Simulation summary

crystal	space group	system	method	remark	effective activation energy at 300 °C of diffusion by the Ir vacancy, formation plus migration (along a) [eV]	effective activation energy at 300 °C of diffusion by the Si vacancy, formation plus migration (along a) [eV]	effective activation energy at 300 °C of diffusion by the Ir antisite-vacancy pair, formation plus migration (along a) [eV]	effective activation energy at 300 °C of diffusion by the Si antisite-vacancy pair, formation plus migration (along a) [eV]	effective activation energy at 300 °C of diffusion by the divacancy, formation plus migration (along a) [eV]	effective activation energy at 300 °C of diffusion by the Ir interstitial, formation plus migration (along a) [eV]
IrSi	Pnma, no. 62	Si-rich by 0.2 at.%	RPBE + dilute-defect thermodynamics	the same calculation in r2SCAN missed its lab check on diffusion in compounds; the perfect crystal would probably distort at 0 K; a lower path may exist; the crystal distorts easily, so it may depend on the cell; may not be converged with the cell's size	2.78	4.71	9.17	3.01	4.65	5.36